DFT results

When VNbFe4 [F-43m] is calculated with SCAN (remark: doubtful: the cells may be in different spin or electronic states, so their differences needn't come from the stated change), the net spin moment is 1.61 μB per atom. We ran DFT (PBEsol) on FeCo₄Ga₃ [No. 166] (biaxially strained by -3% in the (0001) plane, cell otherwise fixed) and found that its calculated electronic band gap is 0.00 eV. We ran r2SCAN meta-GGA on MgV₂S₄ [No. 58] and found that its hole effective mass (harmonic mean over directions) is 0.961 mₑ. We ran r2SCAN meta-GGA on Co₂BO₃F [No. 167] (remark: not the ground state) and found that its compression modulus is 87 GPa.